{"formula": "La2 Pb5 Sn3", "sg": "Cmmm", "xc": "r2SCAN", "incompressibility [GPa]": 48}